First-principles data

Task: estimate the r2SCAN meta-GGA result for YFeB2O6 (R-3, No. 148) (remark: not the ground state).
Answer: calculated energy band gap 1.84 eV